DFT results

Calculations on an In atom (bonded to 6 O at 2.08 to 2.49 Å) in amorphous In-Ga-O with In:Ga = 1:1 (melt-quench model no. 6, without defects) with r2SCAN meta-GGA (remark: such values missed their lab check, which had only other elements; a learned potential made the glass) yield an indium-115 quadrupolar coupling C_Q of -214 MHz and an electric field gradient asymmetry parameter of 0.40. Calculations on an In atom (bonded to 5 O; 2.68 Å from the defect) at interstitial H (charge +1; as a hydroxyl; nearest metals Zn at 2.4 Å, In at 2.7 Å, In at 2.8 Å, Zn at 2.9 Å and Ga at 3.2 Å) in a-InGaZnO (In:Ga:Zn = 1:4:1) with HSE06 on r²SCAN geometries (remark: such values missed their lab check, which had only other elements; a learned potential made the glass) yield an indium-115 quadrupolar coupling C_Q of 293 MHz. Calculations on an In atom (bonded to 5 O at 2.13 to 2.16 Å) in a-InGaZnO (In:Ga:Zn = 3:1:1) (melt-quench model no. 6, without defects) with HSE06 on r²SCAN geometries (remark: such values missed their lab check, which had only other elements; a learned potential made the glass) yield an indium-115 quadrupolar coupling C_Q of 225 MHz. Calculations on an In atom (neighbours O at 2.06, 2.09, 2.20 and 2.28 Å; H at 1.78 Å; nearest metal Ga at 3.04 Å; 1.78 Å from the defect) at an O vacancy with one H 3.9 Å away (charge -1; as H on metal; the missing O was bonded to 1 In and 2 Ga; the metals nearest to the vacant site are In at 1.4 Å, Ga at 1.7 Å, Zn at 2.2 Å, Ga at 2.8 Å and Zn at 3.6 Å) in a-InGaZnO (In:Ga:Zn = 1:2:1) with HSE06 on r²SCAN geometries (remark: such values missed their lab check, which had only other elements; a learned potential made the glass; metals trap two of the electrons, and in HSE06 such forms are almost never as stable as charge +1) yield an indium-115 quadrupolar coupling C_Q of -355 MHz and an electric field gradient asymmetry parameter of 0.87. With LAK on r²SCAN geometries, we obtain for an In atom (bonded to 5 O; 2.92 Å from the defect) at an O vacancy holding one H (charge +1; as H on metal; the missing O was bonded to 1 In and 2 Ga; nearest metals Ga at 1.9 Å, Ga at 2.5 Å, In at 2.6 Å, In at 2.9 Å and Ga at 3.6 Å) in amorphous In-Ga-O with In:Ga = 2:1 (remark: such values missed their lab check, which had only other elements; a learned potential made the glass; the sign means little, as η is near 1) an indium-115 quadrupolar coupling C_Q of 230 MHz. With LAK on r²SCAN geometries, we obtain for an In atom (bonded to 4 O; to 5 O without the defect; 2.42 Å from the defect) at an O vacancy with one H 2.3 Å away (charge -1; as H on metal; the missing O was bonded to 1 In and 4 Zn; the metals nearest to the vacant site are Zn at 1.5 Å, Zn at 1.7 Å, Zn at 2.0 Å, Zn at 2.4 Å and In at 2.4 Å) in amorphous In-Zn-O with In:Zn = 1:5 (remark: such values missed their lab check, which had only other elements; a learned potential made the glass; it may ionize in a larger cell; metals trap two of the electrons, and in HSE06 such forms are almost never as stable as charge +1) an indium-115 quadrupolar coupling C_Q of 147 MHz. With HSE06 on r²SCAN geometries, we obtain for an In atom (bonded to 6 O at 2.09 to 2.37 Å) in a-In2O3 (melt-quench model no. 5, without defects) (remark: such values missed their lab check, which had only other elements; a learned potential made the glass) an indium-115 quadrupolar coupling C_Q of 186 MHz. Calculations on an In atom (neighbours O at 2.11, 2.17, 2.20 and 2.26 Å; H at 1.92 Å; nearest metal In at 3.16 Å; 1.92 Å from the defect) at interstitial H (charge -1; as H on metal; nearest metals In at 1.9 Å, In at 2.0 Å, Zn at 2.5 Å, In at 3.0 Å and In at 3.6 Å) in a-InGaZnO (In:Ga:Zn = 10:1:1) with r2SCAN meta-GGA (remark: such values missed their lab check, which had only other elements; a learned potential made the glass; usually not the lowest form at this charge) yield an indium-115 quadrupolar coupling C_Q of 204 MHz and an electric field gradient asymmetry parameter of 0.08. Calculations on an In atom (bonded to 5 O; 3.44 Å from the defect) at an O vacancy with one H 3.7 Å away (charge -1; as H on metal; the missing O was bonded to 4 In; the metals nearest to the vacant site are Ga at 1.7 Å, In at 1.7 Å, In at 1.8 Å, In at 3.2 Å and Zn at 3.6 Å) in a-InGaZnO (In:Ga:Zn = 4:1:1) with r2SCAN meta-GGA (remark: such values missed their lab check, which had only other elements; a learned potential made the glass; it may ionize in a larger cell; metals trap two of the electrons, and in HSE06 such forms are almost never as stable as charge +1) yield an indium-115 quadrupolar coupling C_Q of 169 MHz and an electric field gradient asymmetry parameter of 0.71. Calculations on an In atom (bonded to 6 O; 3.69 Å from the defect) at interstitial H (charge -1; as H on metal; nearest metals Zn at 1.7 Å, In at 1.9 Å, Zn at 2.8 Å, Zn at 3.0 Å and Zn at 3.4 Å) in amorphous In-Zn-O with In:Zn = 2:1 with HSE06 on r²SCAN geometries (remark: such values missed their lab check, which had only other elements; a learned potential made the glass; usually not the lowest form at this charge; includes a lasting rearrangement of the glass) yield an indium-115 quadrupolar coupling C_Q of 188 MHz. Calculations on an In atom (bonded to 5 O at 2.05 to 2.46 Å) in amorphous In-Ga-O with In:Ga = 3:1 (melt-quench model no. 6, without defects) with HSE06 on r²SCAN geometries (remark: such values missed their lab check, which had only other elements; a learned potential made the glass; the sign means little, as η is near 1) yield an indium-115 quadrupolar coupling C_Q of -102 MHz. With HSE06 on r²SCAN geometries, we obtain for an In atom (bonded to 6 O; 3.77 Å from the defect) (the higher in coupling of 2 such) at an O vacancy holding two H (charge 0; as two H on metals; the missing O was bonded to 2 In and 1 Zn; nearest metals Zn at 2.0 Å, In at 2.2 Å, In at 2.5 Å, Zn at 2.7 Å and In at 3.5 Å) in amorphous In-Zn oxide (In:Zn = 5:1) (remark: such values missed their lab check, which had only other elements; a learned potential made the glass; includes a lasting rearrangement of the glass) an indium-115 quadrupolar coupling C_Q of 282 MHz.